Task: estimate the PBEsol result for a (11-20)-oriented surface of MgScPd4Sn2 in R-3m (6.8 Å film).
Answer: calculated band gap Eg 0.00 eV

Q: What does r²SCAN give for Sc2CoP in Amm2?
A: The calculated band gap Eg is 0.00 eV.